DFT results

vacuum-separated HfO$_2$ (100) slab containing 6 cation layers and constructed from the monoclinic structure (space group P21/c), with 2 NH3 taken up on each face per 27 Å² cell; r²SCAN+rVV10 (remark: not checked against measurements; sensitive to the arrangement of H); absolute vacuum-level difference between the two surfaces 0.02 eV; ionisation energy change ΔIE from the bare film (bulk band-edge reference, two-face average) -3.50 eV
vacuum-separated ZrO$_2$ (110) slab containing 8 cation planes and constructed from the non-centrosymmetric orthorhombic structure (space group Pca2_1), polar axis c, with 1 H2O taken up on each face per 37 Å² cell; r²SCAN on r²SCAN+rVV10 geometries (remark: not checked against measurements; sensitive to the arrangement of H); absolute vacuum-level difference between the two surfaces 0.01 eV